Computed values

G0W0 from r²SCAN gives hexagonal BaTiO3 [P63/mmc] an excess of the least direct gap over the band gap by G0W0 from r2SCAN of 0.00 eV.

G0W0 from r²SCAN gives Cs<sub>2</sub>TiBr<sub>6</sub> (cesium titanium bromide) [Fm-3m, cubic] an excess of the least direct gap over the band gap by G0W0 from r2SCAN of 0.02 eV.

G0W0 from r²SCAN gives M'-lutetium tantalate [P2/c, monoclinic] an excess of the least direct gap over the band gap by G0W0 from r2SCAN of 0.36 eV.

G0W0 from r²SCAN gives anti-K2NiF4-type Ba<sub>4</sub>As<sub>2</sub>O an excess of the least direct gap over the band gap by G0W0 from r2SCAN of 0.00 eV.